Compound & Space group & Case & Functional & Remark & Result \\
\hline
BaPtP & P2$_1$3, #198 & crystal structure from r2SCAN & HSE06 + Boltzmann transport with a constant mean free path & the same calculation in r2SCAN missed its lab check; the mean Hall coefficient's sign depends on the scattering that is assumed & ordinary weak-field Hall coefficient at 295 K (negative if electron-like) 28.7 ×10⁻¹⁰ m³/C \\
bare Cu(111) versus hydroxylated monoclinic ZrO2(-111), with 4.5 bridging OH per nm² & - & initial uptake of tetrakis(tert-butoxo)hafnium with no inhibitor, precursor at 10 Pa & transition-state theory on rev-vdW-DF2//r²SCAN+rVV10 (no better than guessing on published processes) & this method missed its lab check on sticking probabilities; first steps on ideal surfaces, not a film's selectivity; the limits are for a further step that takes 1 s or no time; this approach missed its lab check on selectivity & lower limit of log10 of the uptake rate on Cu(111) over that on ZrO2 (250 °C) -7.8; lower limit of log10 of the uptake rate on Cu(111) over that on ZrO2 (350 °C) -9.7; upper limit of log10 of the uptake rate on Cu(111) over that on ZrO2 (250 °C) -4.9; upper limit of log10 of the uptake rate on Cu(111) over that on ZrO2 (350 °C) -5.4 \\
InGaZnO$_4$ (IGZO) & P2/m, #10 & Ga-site vacancy next to an interstitial H atom, Ga and Zn ordered in rows, charge -1, spin 1/2, about C1 symmetry, nucleus: In with 6 O at 2.12 to 2.26 Å, 4.76 Å from the atom with the most spin & HSE06 hybrid DFT & this charge is never the stable one; the isotropic part lacks core polarization & principal ¹¹⁵In hyperfine value (smallest in size) -11.6 MHz; principal ¹¹⁵In hyperfine value (middle in size) -12.7 MHz; principal ¹¹⁵In hyperfine value (largest in size) -12.8 MHz \\
single tungsten adatom at the B-type step edge, with its triangular microfacet, on platinum (111) & - & - & transition-state theory on RPBE with PBEsol's prefactor & the same calculation in r2SCAN+rVV10 missed its lab check on barriers; the adatom is metastable, as it's lower once it enters or rearranges the surface & rate per path of hopping on the terrace (25 °C) 2e+07 s⁻¹; rate per path of hopping on the terrace (100 °C) 2.4e+08 s⁻¹; rate per path of hopping on the terrace (250 °C) 3.9e+09 s⁻¹; rate per path of hopping on the terrace (400 °C) 1.8e+10 s⁻¹ \\
gas-phase dissociation AlH2(iPr) → AlH2 + iPr & - & - & CCSD(T)//ωB97X-D3(BJ) & not checked against measurements & bond dissociation energy at 0 K 3.05 eV \\
amorphous mixed oxide of indium, gallium and zinc in the atomic proportions 2:1:2 & - & O atom (bonded to 1 In and 2 Ga; 3.84 Å from the defect) at interstitial H (charge -1; as a hydroxyl; nearest metals Ga at 2.5 Å, Ga at 2.6 Å, Zn at 2.7 Å, Zn at 2.7 Å and Zn at 3.0 Å) & r2SCAN meta-GGA & such values missed their lab check; a learned potential made the glass; it may ionize in a larger cell; metals trap two of the electrons, and in HSE06 such forms are almost never as stable as charge +1; includes a lasting rearrangement of the glass & quadrupole coupling C_Q of ¹⁷O 2.92 MHz; field-gradient asymmetry η 0.87 \\
AlCl3 on TiN(111) with surface NH groups at full coverage in the next nitrogen lattice positions & - & molecularly adsorbed at 1.08 per nm² & r²SCAN+rVV10 & an idealized termination; a bond of the surface opens & deformation energy of the surface 1.21 eV; deformation energy of the adsorbate 1.45 eV; interaction energy of the deformed adsorbate and surface -5.03 eV; nonlocal dispersion term of the adsorption energy -0.44 eV; zero-point energy change on adsorption 0.03 eV; highest harmonic wavenumber of the adsorbate 755 cm-1 \\
TaC (tantalum monocarbide) & Fm-3m, #225 & $\mathrm{Cl_{i}}$ diffusion, kick-out configuration with Cl in place of C at the energy minimum, taken at the highest saddle for 3D migration, with 4 C and 3 Ta around Cl & r2SCAN meta-GGA & - & vibrational energy ħω of Cl in the fixed host (lower of two modes across the path) 61 meV; vibrational energy ħω of Cl in the fixed host (higher of two modes across the path) 61 meV \\
hydroxylated wurtzite ZnO(0001), with 5.6 bridging OH per nm², after adsorbing 1.8 HCl per nm² & - & reaction HCl(g) → HCl(surface, split or whole), 1.08 nm² cell & (RPA+rSE)@PBEsol//r²SCAN+rVV10 & not checked against measurements; a rebuilt layer, which a real surface needn't reach; the polar slab has an unscreened field & mean reaction energy (from zero up to this coverage) -2.11 eV \\
Al(100) surface carrying 12.6 adsorbed chlorine atoms per nm², with no termination before adsorption & - & reaction HCl(g) → Cl(surface) + 1/2 H2(g), in-plane supercell area: 1.27 nm2 & RPBE//r²SCAN+rVV10 & r2SCAN+rVV10 missed its lab check; a rebuilt layer, which a real surface needn't reach & mean reaction energy (from zero up to this coverage) -1.02 eV \\
wz-GaN with a cation-site Dy concentration of 16.7% & - & zero pressure, one Ga$_{40}$Dy$_8$N$_{48}$ SQS, single-domain state & r2SCAN meta-GGA & the same calculation in r2SCAN+rVV10 missed its lab check & piezoelectric constant d33 6.5 pm/V; piezoelectric constant d31 -3.0 pm/V; piezoelectric constant d15 -4.0 pm/V; piezoelectric constant d33,f of a clamped film (along c) 4.16 pm/V \\
sixth transition state in the aqueous cleavage of the Si-N bond of Si(NH2)3-NH2 (a cluster model of silicon nitride) by HF with acetic acid & - & 3 further explicit waters, etchant at 1 mol/L, its parts already together, associative path; at this point: Si-N breaks & ωB97M-V/SMD//B3LYP-D4 & - & Si-N Wiberg bond order (bond to the leaving group) 0.10; intrinsic atomic orbital charge on the central Si 1.82 e; intrinsic atomic orbital charge on the leaving N -0.84 e \\
Cl-covered Si(111) & - & reaction AsH3(g) + Cl* → AsH2* + HCl(g) (exchange with a surface group; the two bonds swap partners) at a surface Si atom, 1.15 nm² cell & transition-state theory on rev-vdW-DF2//r²SCAN+rVV10 & not checked against measurements & log10 of the rate of crossing the barrier in s⁻¹ (from the gas at 1 Torr, per free site, 400 °C) -14.9; log10 of the rate of crossing the barrier in s⁻¹ (from the gas at 1 Torr, per free site, 600 °C) -11.0; log10 of the rate of crossing the barrier in s⁻¹ (from the gas at 1 Torr, per free site, 800 °C) -8.5; log10 of the rate of crossing the barrier in s⁻¹ (from the gas at 1 Torr, per free site, 1000 °C) -6.7 \\
reaction ring-C6* → chain-C6* on Ni/Si-terminated NiSi(111) & - & chain-C6: a chain of bare carbon atoms, ring-C6: a ring of bare carbon atoms & optB88-vdW//rev-vdW-DF2 & not checked against measurements; the surface itself rearranges & reaction energy (each species adsorbed separately) 0.70 eV \\
a-Al$_2$O$_3$ (7.2 F/nm²) & - & surface Al atom (bonded to F and 4 O; 2.0 Å below the surface's top heavy atom) & PBEsol ΔSCF on r²SCAN+rVV10 geometries & its lab check passed, but had no case like this; one small patch, and a learned potential made the glass; the surface is metastable, as it has a lower form & core-level Al 2p3/2 binding-energy shift (relative to the substrate's own line) 0.87 eV \\
reaction Ta((CH3)3CN)* → Ta(CH3C(CH2)(CH3)N)* + H* on Si-terminated TaSi2(10-12) & - & - & optB88-vdW//rev-vdW-DF2 & the same calculation in rev-vdW-DF2 missed its lab check; the barrier may be too low, as DFT didn't follow the whole path & activation barrier from the adsorbed reactant 1.02 eV \\
OH-covered β-Ga$_2$O$_3$(010) with 5.8 terminal OH nm⁻² and 5.8 bridging OH nm⁻² & - & band of the O-H stretch of OH bonded to Ga (4 modes per cell), slab model with a cell area of 1.4 nm² & rev-vdW-DF2 & - & mean length of the stretching bonds 0.973 Å \\
single interstitial Au atom in a-Ru$_{37}$Ta$_{37}$N$_{26}$ & - & starting positions at the largest voids, after relaxation, mean over sites & r2SCAN meta-GGA & not checked against measurements; a learned potential made the glass & solution energy (against bulk Au) 1.51 eV \\
MoSi$_2$ (molybdenum disilicide) & I4/mmm, #139 & freestanding [100]-oriented nanowire, 0.46 nm in diameter,, 4 atoms per unit cell, composition Mo$_2$Si$_2$ & PBEsol + non-self-consistent spin-orbit coupling on rescaled r²SCAN geometries & functionals differ widely on its moments & density of states at the Fermi level 0.680 states/(eV atom) \\
hexagonal ZnO (P63mc) in which Se substitutes for 1.39% of the O (dopant concentration 5.9×10²⁰ cm⁻³) & - & periodic dopants in the neutral charge state, lattice vectors of the r2SCAN-relaxed undoped host, spin-orbit effects omitted & LAK on r²SCAN geometries & not checked against measurements & dopant scattering potential for electrons (rms matrix element times cell volume, between states 0.40 Å⁻¹ apart and 0.54 eV from the band edge) 53 eV Å³ \\
cleavage of the Si–H bond in the SiGe cluster model Si(GeH$_3$)(OH)$_2$-H by aqueous F⁻ & - & 3 added explicit waters, c(etchant) = 1 mol/L, along the associative path & LC-ωPBE-D3(BJ)/SMD//B3LYP-D4 & this method missed its lab check; the change with temperature is unreliable & log10 of the Eyring rate per bond in s⁻¹ (80 °C, 1 mol/L of etchant) -0.7 \\
interstitial O near the interfaces of HfO$_2$ over SiO$_2$ on Si(001) & - & 1.4 Å into the amorphous SiO2 from interface 1, the upper (001) face of Si against SiO2, bonded to 2 Si at charge 0, Fermi level at the VBM of Si, against O2 molecules & r2SCAN meta-GGA & one site in one model; the defect moves or rebonds away from this site; not converged with the cell's size; not checked against measurements & formation energy (charge 0) -4.58 eV \\
3C-gallium(III) phosphide & - & Ga-site vacancy, charge 0, spin 3/2, about Td symmetry, nucleus: P with 4 Ga at 2.36 to 2.38 Å, 3.9 Å from the atom with the most spin, mean of 12 alike & HSE06 hybrid DFT & the isotropic part lacks core polarization & isotropic ³¹P hyperfine coupling a 11.2 MHz; axial ³¹P hyperfine coupling b (A∥ = a + 2b) 5.30 MHz \\
amorphous mixed oxide of indium, gallium and zinc in the atomic proportions 5:1:3 & - & O atom (bonded to 1 In, 1 Ga and 2 Zn; 2.97 Å from the defect) at an O vacancy (charge +2; the missing O was bonded to 1 Ga and 2 Zn; nearest metals Zn at 2.4 Å, Ga at 2.5 Å, Zn at 2.7 Å, Zn at 3.0 Å and Zn at 3.4 Å) & LAK on r²SCAN geometries & such values missed their lab check; a learned potential made the glass; includes a lasting rearrangement of the glass & quadrupole coupling C_Q of ¹⁷O -1.89 MHz \\
4H-silicon carbide & - & Se dopant on a C site, hexagonal C site, spin moment 1 μB in charge state +1 and 0 μB in charge state 0 & HISS & this method missed its lab check & transition level above valence band (+1/0) 3.17 eV; transition level below conduction band (+1/0) 0.51 eV \\
unimolecular gas-phase decomposition of GeCl$_2$(C$_2$H$_4$) to GeCl$_2$ + C$_2$H$_4$ & - & - & B2GP-PLYP-D3(BJ)//ωB97X-D3(BJ) & not checked against measurements & bond dissociation energy at 0 K 0.29 eV \\
rutile TiO2 & P42/mnm & interstitial H, charge 0, spin 1/2, about C1 symmetry, nucleus: Ti with 6 O at 1.97 to 2.12 Å, with the most spin & DD-PBE0 on HSE06 geometries & - & net spin on the atom (in its Voronoi cell) 0.616 electrons \\
HCl-dosed hydroxylated m-HfO$_2$(001), 7.6 bridging OH/nm² before dosing and 3.8 HCl/nm² adsorbed & - & in-plane supercell area: 1.05 nm2 & r²SCAN+rVV10 & - & mean Bader charge before the modification (surface O bonded to 1 H of the added atoms) -1.28 e; mean Bader charge after the modification (surface O bonded to 1 H of the added atoms) -1.29 e; mean length of the intact back bonds to Hf before the modification (surface O bonded to 1 H of the added atoms) 1.985 Å; mean length of the intact back bonds to Hf after the modification (surface O bonded to 1 H of the added atoms) 2.076 Å \\
Mo_5 cluster on α-cristobalite SiO$_2$(101) functionalized with F at 4.9 per nm² & - & minimum-energy configuration found, non-reacted with the surface & rev-vdW-DF2 & the same calculation in r2SCAN+rVV10 missed its lab check; rests on an intact structure that is metastable against reacting with the surface; a cluster changed between flat and heaped in this method; the flat form may be barely stable, or a saddle; its magnetic state differs between methods & binding energy per atom against isolated adatoms (positive if bound) 3.45 eV; energy to detach one atom as an isolated adatom 4.68 eV; energy per atom relative to the bulk metal 3.11 eV; binding energy per atom against free atoms (positive if bound) 3.65 eV; energy to split into adsorbed clusters of 3 and 2 atoms 5.24 eV \\
F on O's site in amorphous In-Zn oxide (In:Zn = 1:2) & - & at an O site originally bonded to Zn at 1.86 Å, Zn at 1.90 Å, Zn at 1.90 Å & DD-PBE0 & a learned potential made the glass; not checked against measurements; one site in one model & reaction energy of filling the O vacancy (negative if favourable) (from ½F2, charge 0 when empty and +1 when filled, Fermi level at the conduction band minimum) -3.90 eV; reaction energy of filling the O vacancy (negative if favourable) (from ½F2, charge +2 when empty and +1 when filled, Fermi level at the conduction band minimum) -4.92 eV \\
decomposition of adsorbed SiOC(CF$_3$)(CHC(CF$_3$)(O)) to adsorbed hexafluoroacetylacetonate and an adsorbed silicon atom on Cu(111) & - & hfac: hexafluoroacetylacetonate & optB88-vdW//rev-vdW-DF2 & not checked against measurements & reaction energy (each species adsorbed separately) 0.36 eV \\
gas-phase reaction HfCl4 + cyclo[OSiH2OSiH2OSiH2] → Hf(OSiH2OSiH2OSiH2Cl)Cl3 & - & second reactant: a molecular model of a siloxane ring of three Si; surface modeled: silica & transition-state theory with Eckart tunneling on PW6B95-D3(BJ)//ωB97X-D3(BJ) & not checked against measurements & log10 of the rate constant in cm³ molecule⁻¹ s⁻¹ (100 °C, high-pressure limit) -20.3; log10 of the rate constant in cm³ molecule⁻¹ s⁻¹ (200 °C, high-pressure limit) -19.0; log10 of the rate constant in cm³ molecule⁻¹ s⁻¹ (300 °C, high-pressure limit) -18.1; log10 of the rate constant in cm³ molecule⁻¹ s⁻¹ (400 °C, high-pressure limit) -17.5 \\